Calculated properties

[r2SCAN+rVV10] Gd2PdAuSe5 (P21/m) (remark: the magnetic order is undecided): magnetization M = 1.55 μB per atom
[r2SCAN] CrRhSn2 (P4/mmm): calculated density = 8.93 g/cm3, decomposition energy ΔE_d (compound minus competing phases) = 247 meV per atom, cohesive energy (E_coh) = 3.92 eV atom⁻¹, electronic density of states at the Fermi level N(E_F) = 0.66 per eV per atom
[r2SCAN+U] CrRuSbO6 (P42nm): V/N = 10.7 Å^3/atom
[G₀W₀@r2SCAN (with r2SCAN's spin-orbit coupling added)] monoclinic SbBrCl6 (C2/m, #12): calculated direct QP gap (G₀W₀+SOC) = 3.66 eV, calculated G₀W₀+SOC gap difference E_g(direct) − E_g(fundamental) = 0.11 eV
[r2SCAN] monoclinic Li3Y2Fe5Te10 (C2/m, #12): G = 25 GPa, Young's modulus (Y) = 64 GPa
[diffusion Monte Carlo on cohesion (with LDA's fixed nodes, against r2SCAN)] B46C13 (P1): DMC correction to E_coh = -0.12 eV atom⁻¹
[r2SCAN] tetragonal YNb3C3 (P4_2/mnm, #136): calculated density = 6.76 g/cm3, decomposition energy ΔE_d (compound minus competing phases) = -14 meV per atom, cohesive energy (E_coh) = 7.26 eV atom⁻¹, electronic density of states at the Fermi level N(E_F) = 0.25 per eV per atom
[r2SCAN] monoclinic NiInGe (P2_1/m, #11): calculated density = 7.63 g/cm3, decomposition energy ΔE_d (compound minus competing phases) = 24 meV per atom, cohesive energy (E_coh) = 3.81 eV atom⁻¹, electronic density of states at the Fermi level N(E_F) = 0.34 per eV per atom
[r2SCAN] trigonal NbV3Cr4Al4 (P-3m1, #164), (11-20) surface: electron work function = 4.47 eV
[PBEsol] tetragonal Ti5NiSn2 (I4/mcm, #140): V/N = 16.9 Å^3/atom
[r2SCAN] monoclinic Zr4N5 (C2/m, #12): calculated density = 6.07 g/cm3, cohesive energy (E_coh) = 7.03 eV atom⁻¹, electronic density of states at the Fermi level N(E_F) = 0.221 per eV per atom
[r2SCAN+U+rVV10] triclinic PtTiSF6 (P-1, #2): V/N = 14.9 Å^3/atom
[r2SCAN+rVV10] monoclinic Al2GeSiTe6 (Cm, #8): ΔE_f = -0.31 eV atom⁻¹
[r2SCANh] tetragonal KMnTe2 (I-4m2, #119): highest magnetic moment on any atom = 4.33 Bohr magnetons, saturation magnetic polarisation J_s = 0.34 T, min(E_non-FM) − E_FM = 11 meV per magnetic atom
[r2SCAN] Hg3AuSi2OF13 (P1), (1-10) surface (remark: may be polar): surface energy σ = 0.36 J/m2
[r2SCAN+U] orthorhombic MnFe3In4O12 (Pmmn, #59): calculated density = 6.16 g/cm3, decomposition energy ΔE_d (compound minus competing phases) = 4 meV per atom
[r2SCANh] hexagonal FeInO3: calculated E_g (direct) = 2.57 eV, calculated density = 6.22 g/cm3, decomposition energy ΔE_d (compound minus competing phases) = 11 meV per atom
[r2SCAN] tetragonal Cu2Se (dicopper selenide) (P4_32_12, #96): ΔE_f = -0.10 eV atom⁻¹; vs experimental value: Cu2Se (α): formation enthalpy -59.3 kJ/mol (298.15 K, direct synthesis calorimetry)
[r2SCAN+U] monoclinic CaCu2O3 (C2/c, #15): calculated density = 5.16 g/cm3
[r2SCAN] InZr2SiN5 (P2/c): calculated density = 5.84 g/cm3, decomposition energy ΔE_d (compound minus competing phases) = 68 meV per atom, cohesive energy (E_coh) = 5.93 eV atom⁻¹
[r2SCAN] tetragonal Rh2VO6 (P4_2/mnm, #136): ΔE_f = -1.53 eV atom⁻¹
[HSE06] orthorhombic Mn2Si3O8 (P222_1, #17): calculated E_gap = 2.18 eV
[r2SCAN] orthorhombic Zn2WO5 (C222_1, #20): V/N = 11.6 Å^3/atom
[r2SCAN+U] triclinic Cs2NiCoO4 (P-1, #2): G = 21 GPa, Young's modulus (Y) = 57 GPa
[r2SCAN] La3Nb2Ge2 (Pbcm): calculated density = 6.87 g/cm3, decomposition energy ΔE_d (compound minus competing phases) = 385 meV per atom, cohesive energy (E_coh) = 4.90 eV atom⁻¹, electronic density of states at the Fermi level N(E_F) = 0.74 per eV per atom
[r2SCAN] CsNa3S10 (P21/c), (010) surface: surface energy σ = 0.19 J/m2
[r2SCAN+U] monoclinic Fe3TiO6 (Cm, #8): stabilization energy of the most stable spin configuration found, collinear or not, relative to the trial's own configuration = 10.3 meV per magnetic atom, energy gain of noncollinear order at fixed geometry = 7.3 meV per magnetic atom, spin-spin angle θ_ij of the nearest noncollinear pair = 127 degrees, energy lowering from the most stable collinear to a non-collinear spin structure = 10.3 meV per magnetic atom, energy gain of noncoplanar order over the lowest coplanar or collinear state = 0.0 meV per magnetic atom, energy of the FM state above the lowest magnetic order (collinear or noncollinear) = 195 meV per magnetic atom
[r2SCAN] monoclinic Y2CoMn3O8 (Pm, #6): calculated density = 5.04 g/cm3, cohesive energy (E_coh) = 5.81 eV atom⁻¹
[r2SCAN+U] monoclinic Sr2MnWO6 (P2_1/c, #14): bulk elastic modulus = 139 GPa
[r2SCAN] monoclinic Tl3LuCd4Zn6Mn2Sc2S18 (P2/m, #10): G = 26 GPa, Young's modulus (Y) = 68 GPa
[r2SCAN+rVV10] monoclinic Cs7KTl4Mn4Br12Cl12 (C2, #5): V/N = 32.0 Å^3/atom
[PBEsol+DMFT at 600 K with a fixed double counting] orthorhombic CoPtSi (Pnma, #62), double counting: fixed, kelvin: 600: relative DMFT spectral weight of the magnetic ions at the poorer gap edge (taken as 0 for no gap or a gap set by a wide band) = 0.00 %